AlAsP2Sb2 (space group P3m1, trigonal) | LAK (remark: doubtful: it includes the strain energy of another functional's geometry) | E_f: 0.0 eV per atom
C2NbTa (space group P-6m2, hexagonal) | DFT (r2SCAN) (remark: without LO-TO splitting) | ω_max(Γ): 681 cm-1
Zr3Ti3C4 (space group P3m1) | DFT (r2SCAN) (remark: doubtful: it includes the strain energy of another functional's geometry) | E_f: -0.8 eV per atom
S2Ta, two-dimensional crystal | WC+SOC | D(E) averaged from about 0.2 eV below to about 0.2 eV above EF: 0.697 states/eV per atom
Co5CuO8 (space group F-43m, cubic) | DFT-PBEsol | largest local spin magnetic moment μ_spin: 2.315 μ_B
demicheleite-(Cl) (BiSCl) (space group Pnma), +4.5% uniaxial strain along [001] | optB88-vdW | total energy per atom referenced to zero strain: 1.400 meV/atom | axial stress under uniaxial loading (tensile positive): 0.325 GPa
La2RuAlO6 (space group P4/mmm) | WC | D(E) averaged from about 0.2 eV below to about 0.2 eV above EF: 0.358 states/eV per atom
H2InKO2 (space group Pm, monoclinic) | DFT-PBEsol | E_f: -1.1 eV per atom